Relaxed structures from a DFT study of Zn on Ga's site at the threading mixed (a+c) dislocation in GaN (P63mc)

They can include metastable forms and reference structures, such as a clean host or a free molecule. Learned potentials proposed many of the starting structures, and made any amorphous part.

The defect in the dipole's cell (Ga335N336Zn, charge +1), relaxed in r2SCAN:
672
Lattice="19.2073 -19.3712 2.4399 18.9034 19.3712 -3.2153 0 0 10.3674" pbc="T T T"
N 21.712 9.214 -1.772
N 16.958 11.994 -1.844
N 23.34 11.995 -1.788
N 15.49 14.845 -1.76
N 20.173 11.984 -1.745
N 18.735 14.767 -1.635
N 21.927 14.762 -1.625
Ga 28.041 7.452 -1.513
Ga 13.681 10.165 -1.542
Ga 15.298 7.291 -1.373
Ga 26.45 10.163 -1.373
N 20.633 17.535 -1.415
N 17.456 17.57 -1.415
Ga 16.897 10.118 -1.261
Ga 15.349 12.95 -1.286
Ga 24.911 7.427 -1.204
Ga 23.3 10.159 -1.177
Ga 24.939 12.915 -1.182
Ga 26.616 4.721 -1.133
Ga 18.549 7.35 -1.135
Ga 21.757 7.388 -1.084
Ga 20.117 10.132 -1.14
Ga 18.579 12.897 -1.109
Ga 21.777 12.906 -1.08
Ga 17.163 15.696 -0.97
Ga 20.335 4.613 -0.914
Ga 23.508 4.649 -0.943
Ga 20.365 15.671 -0.921
Ga 28.59 2.096 -0.804
Ga 25.454 1.917 -0.706
Ga 19.087 18.45 -0.695
Ga 35.342 0.976 -0.615
Ga 32.213 1.27 -0.612
Ga 19.141 1.823 -0.628
Ga 22.299 1.866 -0.64
Ga 30.322 -0.493 -0.503
Ga 27.342 -0.792 -0.362
N 32.568 4.784 -0.38
Ga 24.213 -0.888 -0.342
N 7.081 4.641 -0.276
Ga 12.854 0.539 -0.127
Ga 34.173 3.788 -0.116
N 10.356 4.573 -0.106
N 8.864 7.396 -0.06
Ga 9.881 0.841 0.034
Ga 6.731 0.912 0.045
Ga 29.409 -3.46 0.117
Ga 3.568 0.919 0.06
N 10.529 10.208 0.103
N 12.121 7.32 0.229
N 31.367 -4.315 0.271
Ga 16.796 -3.798 0.309
Ga 5.444 3.696 0.268
Ga 8.653 3.665 0.336
N 29.554 4.8 0.259
N 13.722 4.402 0.416
N 27.98 7.472 0.427
N 13.731 10.165 0.433
Ga 7.211 6.47 0.455
Ga 11.927 3.576 0.563
Ga 10.428 6.414 0.646
N 15.332 7.277 0.6
N 26.407 10.185 0.571
Ga 31.299 -6.282 0.739
N 12.206 -4.766 0.725
Ga 31.192 4.08 0.704
N 24.891 7.42 0.742
N 16.921 10.119 0.705
N 15.387 12.965 0.685
Ga 15.4 -6.587 0.827
N 26.593 4.693 0.809
N 18.567 7.328 0.828
N 20.117 10.134 0.817
N 23.279 10.168 0.773
N 24.897 12.947 0.767
N 10.645 -7.433 0.882
N 17.128 4.501 0.93
Ga 29.607 6.608 0.877
N 21.76 7.375 0.87
Ga 12.084 9.202 0.877
N 18.58 12.916 0.851
N 21.754 12.928 0.874
N 33.486 -1.647 1.032
N 20.362 4.58 1.046
N 23.522 4.624 1.008
Ga 13.675 6.288 1.028
N 17.156 15.726 0.994
N 20.334 15.704 1.035
N 28.646 2.018 1.149
Ga 28.018 9.276 1.057
Ga 13.725 12.019 1.103
N 7.552 -7.386 1.236
Ga 13.852 -4.051 1.176
Ga 15.285 9.165 1.203
Ga 12.278 -6.583 1.33
N 9.228 -4.665 1.269
Ga 33.133 -3.524 1.287
N 35.36 1.028 1.345
N 32.24 1.349 1.327
N 19.168 1.778 1.331
N 22.332 1.833 1.317
N 25.492 1.88 1.253
Ga 26.5 6.538 1.309
Ga 24.878 9.251 1.34
N 19.047 18.493 1.26
N 30.299 -0.509 1.42
N 16.009 1.634 1.351
Ga 28.193 3.846 1.398
Ga 16.955 6.396 1.41
Ga 18.514 9.196 1.414
Ga 16.946 11.975 1.374
Ga 23.341 11.992 1.446
Ga 10.693 -9.239 1.495
N 6.162 -4.607 1.5
Ga 23.37 6.481 1.517
Ga 21.718 9.225 1.459
Ga 20.163 11.974 1.482
Ga 15.498 14.793 1.454
N 11.201 -1.988 1.568
N 24.24 -0.923 1.613
N 27.363 -0.836 1.585
Ga 15.603 3.509 1.588
Ga 20.191 6.449 1.55
Ga 18.721 14.742 1.588
Ga 21.909 14.745 1.605
N 8.059 -1.851 1.688
N 14.761 -1.372 1.701
N 17.902 -1.059 1.716
N 21.08 -0.966 1.651
Ga 18.811 3.651 1.743
Ga 25.133 3.737 1.674
Ga 9.163 -6.506 1.779
Ga 10.831 -3.826 1.849
N 4.897 -1.833 1.768
Ga 35.145 -0.855 1.769
N 12.833 0.567 1.802
Ga 21.996 3.698 1.764
N 34.143 3.87 1.818
Ga 17.438 17.535 1.811
Ga 20.606 17.512 1.812
N 23.027 -3.712 1.926
N 26.226 -3.671 1.948
Ga 32.115 -0.575 1.893
N 19.871 -3.751 2.01
N 29.448 -3.518 2.046
N 3.596 0.941 2.015
N 6.758 0.938 2
N 9.897 0.88 1.987
Ga 23.967 0.951 2.031
Ga 27.149 1.046 1.972
Ga 30.363 1.49 2.02
N 23.071 -14.725 2.127
Ga 7.765 -3.709 2.137
Ga 17.671 0.829 2.1
Ga 20.806 0.909 2.07
Ga 33.856 2.016 2.134
N 19.902 -14.72 2.195
N 21.623 -6.489 2.178
N 24.818 -6.461 2.153
N 16.769 -3.884 2.247
Ga 14.656 0.576 2.247
N 5.47 3.718 2.225
N 21.631 -11.98 2.268
N 24.83 -11.968 2.251
N 23.271 -9.226 2.254
N 26.49 -9.197 2.314
N 28.065 -6.401 2.302
Ga 4.631 -3.692 2.261
Ga 25.877 -1.79 2.349
Ga 29.043 -1.641 2.304
N 8.686 3.697 2.299
N 16.785 -14.653 2.386
N 18.476 -11.967 2.43
N 20.094 -9.247 2.353
N 18.474 -6.539 2.364
Ga 19.556 -1.885 2.43
Ga 22.715 -1.841 2.367
Ga 12.879 -1.4 2.405
Ga 9.702 -1.004 2.388
N 7.233 6.486 2.415
Ga 19.61 -18.452 2.537
Ga 16.395 -2.036 2.527
Ga 3.348 -0.924 2.499
Ga 6.518 -0.931 2.457
N 11.96 3.592 2.522
N 31.062 3.764 2.52
N 16.937 -9.256 2.614
Ga 24.662 -4.585 2.642
N 10.465 6.428 2.613
Ga 21.477 -15.684 2.729
N 15.335 -11.935 2.749
N 31.372 -6.312 2.73
Ga 21.49 -4.624 2.676
Ga 27.924 -4.496 2.733
Ga 11.562 1.696 2.715
Ga 2.046 1.847 2.742
Ga 8.383 1.818 2.729
Ga 5.212 1.85 2.717
Ga 18.34 -15.675 2.843
Ga 23.239 -7.372 2.832
N 15.34 -6.561 2.766
Ga 18.39 -4.686 2.849
N 29.544 6.542 2.815
N 12.12 9.194 2.849
Ga 20.064 -12.918 2.941
Ga 23.224 -12.907 2.853
Ga 21.698 -10.154 2.933
Ga 24.877 -10.124 2.906
Ga 20.09 -7.411 2.942
Ga 26.446 -7.325 2.884
Ga 7.098 4.614 2.945
Ga 32.674 4.686 2.867
Ga 28.086 -10.111 3.036
N 13.786 -9.239 3.006
N 13.725 -3.787 2.997
N 13.737 6.294 3.006
N 27.97 9.246 2.998
Ga 18.554 -10.162 3.114
Ga 29.684 -7.274 3.142
Ga 10.358 4.531 3.106
N 13.73 12.053 3.069
Ga 16.941 -12.883 3.177
N 12.203 -11.894 3.195
Ga 16.971 -7.442 3.228
Ga 8.849 7.378 3.157
N 15.313 9.165 3.174
N 12.215 -6.526 3.271
Ga 15.322 -4.725 3.321
N 33.176 -3.53 3.252
N 28.099 3.745 3.34
N 26.448 6.489 3.253
N 24.852 9.233 3.287
Ga 10.487 10.188 3.317
N 16.96 11.993 3.34
Ga 15.415 -10.143 3.443
N 10.637 -9.205 3.436
N 16.981 6.376 3.376
Ga 12.08 7.297 3.439
N 18.527 9.193 3.375
N 21.712 9.214 3.412
N 20.174 11.984 3.439
N 23.34 11.995 3.396
N 15.482 14.844 3.428
Ga 31.563 -4.543 3.503
N 15.541 3.517 3.528
Ga 29.701 4.75 3.504
N 20.181 6.425 3.507
N 23.338 6.447 3.468
Ga 13.832 -12.8 3.591
N 25.07 3.68 3.621
N 18.734 14.767 3.55
N 21.926 14.762 3.559
Ga 13.842 -7.447 3.665
N 9.106 -6.462 3.723
N 35.111 -0.819 3.724
N 18.768 3.618 3.701
N 21.947 3.654 3.718
Ga 13.766 4.42 3.653
Ga 28.041 7.451 3.671
Ga 13.684 10.154 3.655
N 10.74 -3.74 3.788
N 32.092 -0.576 3.83
Ga 15.3 7.288 3.813
Ga 26.45 10.163 3.811
N 20.632 17.534 3.768
N 17.455 17.569 3.77
Ga 12.266 -10.106 3.865
N 27.089 0.977 3.933
Ga 16.898 10.116 3.925
Ga 15.346 12.941 3.903
Ga 12.355 -4.731 3.969
N 17.62 0.787 4.05
N 20.752 0.859 4.023
N 23.906 0.896 3.988
N 30.294 1.354 3.957
Ga 18.55 7.349 4.049
Ga 24.911 7.426 3.98
Ga 20.117 10.132 4.044
Ga 23.3 10.159 4.007
Ga 24.939 12.915 4.002
Ga 10.709 -7.417 4.126
N 7.704 -3.66 4.084
N 33.844 2.092 4.082
Ga 17.087 4.554 4.144
Ga 26.617 4.719 4.051
Ga 21.758 7.388 4.1
Ga 18.579 12.897 4.077
Ga 21.777 12.906 4.105
N 4.584 -3.653 4.213
N 14.618 0.547 4.181
Ga 23.509 4.648 4.241
Ga 17.164 15.696 4.223
N 22.663 -1.892 4.321
N 25.831 -1.847 4.304
N 28.979 -1.767 4.264
Ga 33.474 -1.734 4.263
N 12.827 -1.33 4.341
N 9.649 -0.953 4.349
Ga 20.336 4.612 4.27
Ga 20.365 15.671 4.264
N 19.503 -1.94 4.384
N 6.465 -0.885 4.413
Ga 28.594 2.089 4.381
N 19.633 -18.422 4.493
Ga 7.576 -7.386 4.476
Ga 9.254 -4.692 4.512
N 16.39 -2.115 4.477
N 3.299 -0.883 4.453
Ga 22.3 1.865 4.543
Ga 25.457 1.913 4.478
Ga 19.087 18.451 4.491
N 21.439 -4.665 4.628
N 24.635 -4.622 4.601
Ga 35.341 0.973 4.568
Ga 32.209 1.259 4.573
Ga 15.989 1.713 4.573
Ga 19.142 1.823 4.556
N 21.495 -15.661 4.682
Ga 6.153 -4.624 4.736
N 27.917 -4.551 4.708
Ga 30.318 -0.519 4.678
N 11.502 1.781 4.675
N 1.999 1.888 4.695
N 5.17 1.89 4.672
N 8.347 1.864 4.687
N 18.343 -15.642 4.792
N 23.233 -12.892 4.807
N 23.218 -7.388 4.786
N 26.447 -7.344 4.847
N 18.311 -4.742 4.794
Ga 11.151 -2.071 4.799
Ga 24.217 -0.89 4.842
Ga 27.358 -0.813 4.815
N 32.568 4.784 4.803
N 20.056 -12.902 4.891
N 21.683 -10.152 4.884
N 24.881 -10.123 4.864
N 20.044 -7.43 4.889
Ga 8.025 -1.884 4.915
Ga 14.74 -1.283 4.939
Ga 17.886 -0.996 4.938
Ga 21.058 -0.927 4.878
N 7.08 4.639 4.907
N 28.109 -10.117 5.001
Ga 4.867 -1.855 4.996
N 16.91 -12.86 5.118
N 18.517 -10.161 5.058
N 29.718 -7.298 5.111
Ga 12.854 0.539 5.057
Ga 34.172 3.785 5.067
N 10.356 4.572 5.078
N 8.86 7.391 5.124
N 16.899 -7.469 5.171
Ga 19.861 -3.712 5.242
Ga 23.007 -3.68 5.153
Ga 26.208 -3.637 5.166
Ga 9.881 0.841 5.218
Ga 3.568 0.919 5.243
Ga 6.731 0.912 5.229
Ga 18.098 -17.505 5.254
N 15.201 -4.809 5.26
N 10.516 10.193 5.288
Ga 19.954 -14.755 5.429
Ga 23.106 -14.751 5.356
N 15.357 -10.158 5.384
Ga 21.624 -6.463 5.41
Ga 24.8 -6.434 5.38
N 31.32 -4.418 5.38
Ga 29.471 -3.557 5.38
N 29.553 4.8 5.443
N 12.121 7.319 5.413
N 13.762 -12.842 5.531
Ga 21.661 -11.991 5.501
Ga 24.838 -11.977 5.477
Ga 23.276 -9.216 5.483
Ga 26.474 -9.193 5.536
Ga 28.025 -6.384 5.519
Ga 16.796 -3.798 5.493
Ga 5.443 3.695 5.451
Ga 8.653 3.665 5.52
Ga 16.86 -14.705 5.627
Ga 20.121 -9.239 5.59
N 13.765 -7.476 5.606
Ga 18.497 -6.512 5.605
N 13.724 4.402 5.601
Ga 7.209 6.468 5.64
N 27.98 7.473 5.611
N 13.726 10.172 5.624
Ga 18.528 -11.986 5.669
Ga 11.928 3.576 5.747
N 12.203 -10.134 5.804
Ga 10.428 6.413 5.829
N 15.331 7.279 5.785
N 26.406 10.185 5.755
Ga 16.986 -9.267 5.855
N 12.206 -4.766 5.908
Ga 31.192 4.082 5.888
N 24.891 7.42 5.926
N 16.918 10.122 5.889
N 15.373 12.969 5.867
Ga 15.402 -11.972 5.99
Ga 15.399 -6.587 6.01
Ga 31.275 -6.334 5.966
N 26.593 4.693 5.993
N 18.566 7.33 6.012
N 20.116 10.135 6.001
N 23.278 10.168 5.957
N 18.574 12.916 6.036
N 24.896 12.947 5.951
N 10.645 -7.434 6.065
N 17.128 4.502 6.114
Ga 29.606 6.609 6.061
N 21.759 7.375 6.054
Ga 12.082 9.204 6.058
N 21.751 12.928 6.058
Ga 13.845 -9.269 6.25
N 33.479 -1.671 6.227
N 20.362 4.58 6.23
N 23.521 4.624 6.192
Ga 13.675 6.29 6.212
Ga 28.018 9.276 6.24
N 17.139 15.725 6.18
N 20.328 15.703 6.22
N 28.645 2.017 6.334
Ga 13.676 12.065 6.268
Ga 12.274 -11.931 6.438
N 7.552 -7.386 6.419
Ga 13.852 -4.051 6.36
N 25.491 1.88 6.436
Ga 15.277 9.173 6.385
N 19.044 18.492 6.444
Ga 12.278 -6.583 6.514
N 9.228 -4.665 6.453
Ga 33.14 -3.545 6.542
N 35.358 1.026 6.527
N 32.238 1.34 6.51
N 16.009 1.635 6.535
N 19.167 1.779 6.515
N 22.331 1.834 6.5
Ga 26.5 6.538 6.493
Ga 24.878 9.251 6.524
N 30.291 -0.522 6.603
Ga 28.193 3.845 6.581
Ga 16.954 6.398 6.594
Ga 18.511 9.199 6.597
Ga 21.717 9.226 6.642
Ga 16.931 11.981 6.555
Ga 23.34 11.992 6.629
Ga 15.449 14.799 6.637
Ga 10.693 -9.239 6.679
N 6.162 -4.607 6.684
Ga 20.19 6.45 6.734
Ga 23.369 6.481 6.701
Ga 20.158 11.976 6.665
N 11.201 -1.987 6.751
N 21.079 -0.966 6.834
N 24.237 -0.923 6.797
N 27.359 -0.838 6.765
Ga 15.601 3.51 6.77
Ga 18.708 14.743 6.771
Ga 21.905 14.745 6.788
N 8.059 -1.851 6.872
N 14.76 -1.372 6.885
N 17.902 -1.059 6.9
Ga 18.81 3.651 6.926
Ga 21.995 3.698 6.947
Ga 25.133 3.737 6.857
Ga 9.163 -6.506 6.963
Ga 10.831 -3.826 7.033
N 4.897 -1.833 6.951
Ga 35.147 -0.855 6.957
N 12.833 0.567 6.986
N 34.142 3.868 7
Ga 17.432 17.534 6.993
Ga 20.604 17.512 6.995
N 23.022 -3.712 7.109
N 26.214 -3.672 7.126
Ga 32.107 -0.581 7.08
N 18.048 -17.457 7.207
N 19.869 -3.751 7.193
N 3.595 0.942 7.198
N 6.758 0.939 7.183
N 9.897 0.88 7.17
Ga 23.965 0.951 7.215
Ga 27.147 1.043 7.151
Ga 30.36 1.483 7.201
N 23.07 -14.725 7.31
N 24.814 -6.462 7.338
Ga 7.764 -3.709 7.321
N 29.428 -3.522 7.306
Ga 17.671 0.829 7.284
Ga 20.805 0.909 7.253
Ga 33.853 2.014 7.317
N 19.901 -14.721 7.378
N 24.828 -11.97 7.435
N 23.269 -9.227 7.437
N 21.622 -6.489 7.361
N 16.768 -3.884 7.43
Ga 4.631 -3.692 7.446
Ga 14.656 0.576 7.431
N 5.471 3.719 7.409
N 21.63 -11.981 7.452
N 20.093 -9.248 7.537
N 26.486 -9.201 7.497
N 18.473 -6.539 7.548
N 28.054 -6.404 7.483
Ga 22.712 -1.841 7.55
Ga 25.871 -1.791 7.529
Ga 29.022 -1.648 7.494
N 8.686 3.698 7.483
N 16.784 -14.655 7.57
N 18.475 -11.968 7.614
Ga 19.555 -1.885 7.613
Ga 12.879 -1.399 7.588
Ga 9.702 -1.004 7.572
Ga 6.518 -0.931 7.641
N 7.234 6.489 7.6
Ga 19.61 -18.452 7.721
Ga 16.395 -2.036 7.711
Ga 3.348 -0.924 7.683
N 11.96 3.593 7.706
N 31.064 3.767 7.702
N 16.937 -9.256 7.797
Ga 24.654 -4.586 7.824
N 10.465 6.43 7.797
Ga 21.477 -15.684 7.913
N 15.335 -11.935 7.932
N 15.339 -6.561 7.949
N 31.328 -6.345 7.912
Ga 21.487 -4.625 7.859
Ga 27.89 -4.498 7.918
Ga 11.562 1.697 7.899
Ga 2.046 1.847 7.926
Ga 8.383 1.818 7.913
Ga 5.212 1.851 7.901
Ga 18.339 -15.676 8.027
Ga 23.223 -12.908 8.037
Ga 23.237 -7.373 8.015
Ga 18.389 -4.686 8.033
N 29.545 6.543 7.999
N 12.118 9.199 8.033
Ga 20.063 -12.919 8.125
Ga 21.697 -10.154 8.117
Ga 24.874 -10.126 8.09
Ga 20.089 -7.412 8.126
Ga 26.442 -7.328 8.067
Ga 7.099 4.616 8.129
Ga 32.675 4.686 8.05
Ga 28.082 -10.117 8.221
N 13.786 -9.239 8.19
N 13.725 -3.787 8.181
N 13.735 6.296 8.19
N 27.97 9.246 8.181
Ga 18.553 -10.163 8.298
Ga 29.683 -7.281 8.326
Ga 10.358 4.533 8.289
Ga 8.851 7.383 8.341
N 13.726 12.07 8.25
Ga 16.94 -12.884 8.36
N 12.203 -11.894 8.379
Ga 16.97 -7.442 8.412
Zn 31.222 -4.368 8.414
N 26.447 6.49 8.436
N 15.31 9.171 8.357
N 12.214 -6.526 8.454
Ga 15.321 -4.725 8.505
N 33.124 -3.512 8.508
N 28.098 3.749 8.523
N 24.852 9.234 8.471
Ga 10.492 10.202 8.499
Ga 15.415 -10.143 8.627
N 10.636 -9.205 8.62
N 16.979 6.377 8.56
Ga 12.08 7.301 8.622
N 18.526 9.194 8.559
N 15.539 3.518 8.71
Ga 29.702 4.751 8.687
N 20.18 6.425 8.691
N 23.337 6.448 8.651
Ga 13.832 -12.8 8.775
Ga 13.842 -7.447 8.849
N 25.069 3.683 8.804
Ga 13.764 4.421 8.835
N 9.106 -6.462 8.906
N 35.112 -0.809 8.906
N 18.767 3.619 8.885
N 21.946 3.655 8.901
Ga 12.266 -10.106 9.048
N 10.74 -3.74 8.972
N 32.089 -0.557 9.012
N 27.085 0.985 9.113
N 30.292 1.37 9.139
Ga 12.355 -4.731 9.152
N 17.62 0.788 9.233
N 20.751 0.86 9.207
N 23.905 0.898 9.171
Ga 10.708 -7.417 9.309
N 7.703 -3.66 9.268
N 33.849 2.098 9.265
Ga 17.086 4.555 9.327
N 4.582 -3.653 9.397
Ga 33.465 -1.729 9.434
N 14.617 0.547 9.364
N 22.662 -1.892 9.504
N 25.828 -1.843 9.486
N 28.969 -1.723 9.456
N 12.826 -1.329 9.525
N 9.649 -0.953 9.532
N 19.502 -1.94 9.568
N 3.298 -0.883 9.637
N 6.464 -0.885 9.597
N 19.632 -18.422 9.677
Ga 7.575 -7.386 9.66
Ga 9.253 -4.692 9.695
N 16.39 -2.115 9.661
N 21.437 -4.665 9.811
N 24.631 -4.62 9.784
Ga 15.988 1.714 9.756
N 21.495 -15.661 9.866
Ga 6.152 -4.624 9.919
N 27.898 -4.545 9.887
N 11.501 1.781 9.858
N 1.999 1.888 9.879
N 5.17 1.89 9.856
N 8.346 1.864 9.87
N 18.343 -15.643 9.976
N 23.234 -12.891 9.991
N 24.883 -10.121 10.048
N 23.218 -7.388 9.97
N 26.452 -7.339 10.033
N 18.311 -4.742 9.978
Ga 11.15 -2.071 9.982
N 20.056 -12.902 10.074
N 21.683 -10.151 10.068
N 20.044 -7.43 10.073
Ga 8.024 -1.884 10.098
Ga 14.74 -1.283 10.123
Ga 17.885 -0.996 10.122
Ga 21.056 -0.927 10.061
N 18.517 -10.161 10.242
N 28.112 -10.11 10.188
Ga 4.866 -1.855 10.18
N 16.91 -12.86 10.302
N 29.727 -7.274 10.309
Ga 23.003 -3.679 10.337
Ga 18.096 -17.506 10.438
N 16.899 -7.469 10.355
N 15.201 -4.809 10.443
Ga 19.86 -3.712 10.426
Ga 26.196 -3.631 10.356
Ga 23.106 -14.751 10.539
Ga 19.954 -14.756 10.613
N 15.357 -10.158 10.568
Ga 21.624 -6.463 10.593
Ga 24.801 -6.433 10.563
N 13.763 -12.842 10.715
Ga 21.662 -11.991 10.685
Ga 24.839 -11.976 10.661
Ga 23.277 -9.216 10.667
Ga 26.476 -9.188 10.719
Ga 28.028 -6.37 10.703
Ga 16.86 -14.706 10.811
Ga 20.121 -9.239 10.774
N 13.765 -7.476 10.789
Ga 18.497 -6.512 10.789
Ga 18.528 -11.986 10.853
N 12.203 -10.134 10.988
Ga 16.986 -9.267 11.039
Ga 15.403 -11.971 11.174
Ga 13.845 -9.269 11.434
Ga 12.274 -11.93 11.622
N 18.049 -17.455 12.391
